Simulation summary

Q: What does harmonic transition-state theory on RPBE//rev-vdW-DF2 give for HI* → H* + I* on CH$_{2}$CHCH$_{2}$-precovered Mo(110) (2.7 CH$_{2}$CHCH$_{2}$/nm²) (periodic surface cell of 1.12 square nanometres)?
A: The lg(k$_{fwd}$/s⁻¹) at 200 °C is 9.9, the lg(k$_{fwd}$/s⁻¹) at 300 °C is 10.4, the lg(k$_{fwd}$/s⁻¹) at 400 °C is 10.8 and the log10 of the reverse rate constant in s⁻¹ at 300 °C, per site at unit coverages is -10.0.

Task: estimate the harmonic transition-state theory on rev-vdW-DF2 result for the reaction Ir(acac)(CO)2* → Ir(acac)(CO)* + CO* on Ir(111) precovered with 5.0 C2H5 per nm² (1.61 nm² cell, acac: acetylacetonate) (remark: this method missed its lab check on clean surfaces' barriers; may be too fast, as any rise to the separated fragments isn't counted).
Answer: lg(k$_{fwd}$/s⁻¹) at 200 °C 10.8, lg(k$_{fwd}$/s⁻¹) at 300 °C 11.2, lg(k$_{fwd}$/s⁻¹) at 400 °C 11.4 and log10(reaction probability per collision from the gas) at 300 °C, site blocking by the layer ignored 0.0

Q: What does harmonic transition-state theory on optB88-vdW//rev-vdW-DF2 give for the step RuF* + H* → Ru* + HF* on the Al/Ru-terminated RuAl(110) surface (remark: the same calculation in rev-vdW-DF2 missed its lab check on barriers; the saddle is only one stage's, and another may be higher; DFT didn't follow the whole path)?
A: The base-10 logarithm of the per-site forward rate constant in s⁻¹ at 200 °C and unit coverages is -4.2, the base-10 logarithm of the per-site forward rate constant in s⁻¹ at 300 °C and unit coverages is -1.2, the base-10 logarithm of the per-site forward rate constant in s⁻¹ at 400 °C and unit coverages is 1.0 and the log10 of the reverse rate constant in s⁻¹ at 300 °C, per site at unit coverages is 11.2.

Task: estimate the harmonic transition-state theory on rev-vdW-DF2 result for the reaction Ru(hfac)2(CO)2* + O* → Ru(hfac)2(CO)* + CO2* on Ru(0001) precovered with 5.0 O per nm² (1.59 nm² cell, hfac: hexafluoroacetylacetonate) (remark: this method missed its lab check on clean surfaces' barriers; the barrier may be too high, as the path starts above the reactants' lowest state; a lower path, on which other bonds change too, may exist; may be too fast, as any rise to the separated fragments isn't counted).
Answer: base-10 logarithm of the per-site forward rate constant in s⁻¹ at 200 °C and unit coverages -7.4, base-10 logarithm of the per-site forward rate constant in s⁻¹ at 300 °C and unit coverages -3.9 and base-10 logarithm of the per-site forward rate constant in s⁻¹ at 400 °C and unit coverages -1.4

Task: estimate the harmonic transition-state theory on RPBE//rev-vdW-DF2 result for the reaction CH3CCH* → CH2CCH* + H* on Al-terminated NiAl(100).
Answer: lg(k$_{fwd}$/s⁻¹) at 200 °C 0.6, lg(k$_{fwd}$/s⁻¹) at 300 °C 2.7, lg(k$_{fwd}$/s⁻¹) at 400 °C 4.2, log10 of the reverse rate constant in s⁻¹ at 300 °C, per site at unit coverages 1.0 and log10 of the reaction probability per incident gas molecule at 300 °C 0.0

Q: What does harmonic transition-state theory on r²SCAN+rVV10//rev-vdW-DF2 give for the reaction Co(tmeda)Cl* → CoCl* + tmeda* on Co(0001) (tmeda: tetramethylethylenediamine) (remark: the same calculation in rev-vdW-DF2 missed its lab check on barriers; a pose with a barely broken bond is lower; no saddle, and the path may rise further)?
A: The lg(k$_{fwd}$/s⁻¹) at 200 °C is 2.7, the lg(k$_{fwd}$/s⁻¹) at 300 °C is 4.6 and the lg(k$_{fwd}$/s⁻¹) at 400 °C is 5.9.

Q: What does harmonic transition-state theory on rev-vdW-DF2 give for the reaction CH3NC(CH2)NCH2* → CH3NC(CH2)N* + CH2* on Al/Cu-terminated η2-CuAl(001) (axes b < c < a) (remark: this method missed its lab check on barriers)?
A: The lg(k$_{fwd}$/s⁻¹) at 200 °C is -2.1, the lg(k$_{fwd}$/s⁻¹) at 300 °C is 0.7, the lg(k$_{fwd}$/s⁻¹) at 400 °C is 2.6 and the log10 of the reverse rate constant in s⁻¹ at 300 °C, per site at unit coverages is -6.6.

Task: estimate the harmonic transition-state theory on r²SCAN+rVV10//rev-vdW-DF2 result for the dissociation of adsorbed SiBr$_{3}$N(CH$_{3}$)$_{2}$ into adsorbed SiBr$_{2}$N(CH$_{3}$)$_{2}$ and Br on Si/Ti-terminated C54 TiSi$_{2}$(131) (a < b < c setting) (remark: the same calculation in rev-vdW-DF2 missed its lab check on barriers; no saddle was found on the path).
Answer: lg(k$_{fwd}$/s⁻¹) at 200 °C 11.8, lg(k$_{fwd}$/s⁻¹) at 300 °C 11.9, lg(k$_{fwd}$/s⁻¹) at 400 °C 12.1 and log10 of the reaction probability per incident gas molecule at 300 °C 0.0

Q: What does harmonic transition-state theory on rev-vdW-DF2 give for Al(C$_{2}$H$_{5}$)$_{3}$* → Al(C$_{2}$H$_{5}$)$_{2}$* + C$_{2}$H$_{5}$* over CoAl(110) terminated by Al and Co, Cl precoverage 4.4 nm⁻² (periodic surface cell of 0.91 square nanometres) (remark: this method missed its lab check on clean surfaces' barriers; the layer rearranges into a higher form than its reference, and a lower one may exist; an adsorbed state may be short-lived; it may split as it lands; the saddle has no imaginary mode on a rigid slab; may be too fast, as any rise to the separated fragments isn't counted)?
A: The lg(k$_{fwd}$/s⁻¹) at 200 °C is 10.2, the lg(k$_{fwd}$/s⁻¹) at 300 °C is 10.5 and the lg(k$_{fwd}$/s⁻¹) at 400 °C is 10.8.

Q: What does harmonic transition-state theory on rev-vdW-DF2 give for the reaction AlH2(Me-amd)* → AlH2* + Me-amd* on Al/Cu-terminated θ-CuAl2(101) (Me-amd: N,N'-dimethylacetamidinate) (remark: this method missed its lab check on barriers)?
A: The lg(k$_{fwd}$/s⁻¹) at 200 °C is 9.9, the lg(k$_{fwd}$/s⁻¹) at 300 °C is 10.5, the lg(k$_{fwd}$/s⁻¹) at 400 °C is 10.9, the log10 of the reverse rate constant in s⁻¹ at 300 °C, per site at unit coverages is 12.0 and the log10 of the reaction probability per incident gas molecule at 300 °C is 0.0.

Task: estimate the harmonic transition-state theory on r²SCAN+rVV10//rev-vdW-DF2 result for the reaction H2* → 2 H* on Rh(211) precovered with 5.6 Cl per nm² (1.07 nm² cell) (remark: the same calculation in rev-vdW-DF2 missed its lab check on clean surfaces' barriers; the slab's lower magnetic state isn't used).
Answer: lg(k$_{fwd}$/s⁻¹) at 200 °C 13.0, lg(k$_{fwd}$/s⁻¹) at 300 °C 13.1, lg(k$_{fwd}$/s⁻¹) at 400 °C 13.1, log10 of the reverse rate constant in s⁻¹ at 300 °C, per site at unit coverages 8.7 and log10(reaction probability per collision from the gas) at 300 °C, site blocking by the layer ignored 0.0

Q: What does harmonic transition-state theory on rev-vdW-DF2 give for the elementary step SiCl$_{4}$* → SiCl$_{3}$* + Cl* on the Cp-precovered (3.4 per nm²) Si-terminated CoSi$_{2}$(111) surface (periodic surface cell of 1.49 square nanometres) (remark: this method missed its lab check on clean surfaces' barriers; the barrier may be too high, as the path starts above the reactants' lowest state; the surface itself rearranges; the layer rearranges into a higher form than its reference, and a lower one may exist; the search may have missed a lower arrangement of the layer; the barrier may be too low, as DFT didn't follow the whole path; may be too fast, as any rise to the separated fragments isn't counted)?
A: The lg(k$_{fwd}$/s⁻¹) at 200 °C is -3.7, the lg(k$_{fwd}$/s⁻¹) at 300 °C is -0.7, the lg(k$_{fwd}$/s⁻¹) at 400 °C is 1.4 and the log10(reaction probability per collision from the gas) at 300 °C, site blocking by the layer ignored is -13.1.